Task: estimate the r2SCAN+rVV10 result for Ca5In2Bi6 in Pbam.
Answer: states at Fermi level with spin-orbit coupling 0.15 per eV per atom

Task: estimate the DFT-r2SCAN result for Pt5In in Cmmm.
Answer: states at Fermi level with spin-orbit coupling 0.93 per eV per atom

Task: estimate the DFT-r2SCAN result for CeUN2H in P4/nmm.
Answer: states at Fermi level with spin-orbit coupling 0.83 per eV per atom

Q: What does DFT-r2SCAN give for ThPtH in P21/m?
A: The states at Fermi level with spin-orbit coupling is 0.40 per eV per atom.

Task: estimate the DFT-r2SCAN result for Ni5Pt in Cmmm.
Answer: states at Fermi level with spin-orbit coupling 1.25 per eV per atom and cohesive energy with spin-orbit coupling 4.71 eV/atom

Task: estimate the r2SCAN+rVV10 result for CuMnTe3 in P-1.
Answer: states at Fermi level with spin-orbit coupling 0.28 per eV per atom

Q: What does DFT-r2SCAN give for Ti2Pt3Cu3 in R32?
A: The states at Fermi level with spin-orbit coupling is 0.39 per eV per atom and the cohesive energy with spin-orbit coupling is 5.14 eV/atom.

Task: estimate the DFT-r2SCAN result for Nb2WGa2 in P4/mbm.
Answer: states at Fermi level with spin-orbit coupling 0.27 per eV per atom

Q: What does r2SCAN+rVV10 give for Cs4La3PaSe8 in R-3m?
A: The states at Fermi level with spin-orbit coupling is 0.44 per eV per atom.

Q: What does DFT-r2SCAN give for Hf2Cr3Co in C2/m?
A: The states at Fermi level with spin-orbit coupling is 0.71 per eV per atom and the cohesive energy with spin-orbit coupling is 4.54 eV/atom.

Q: What does r2SCAN+rVV10 give for YHgTc2O8 in P-3m1?
A: The states at Fermi level with spin-orbit coupling is 0.38 per eV per atom.

Task: estimate the DFT-r2SCAN result for Sc12Ni6Te in Im-3.
Answer: states at Fermi level with spin-orbit coupling 0.74 per eV per atom